DFT results

Within HSE03, the neutral point defect Rh_Zr in ZrRhAl5 (P4/mmm, #123) (28-atom simulation cell) is found to have an average DOS within approximately ±0.4 eV of the Fermi level of 0.254 states/eV per atom.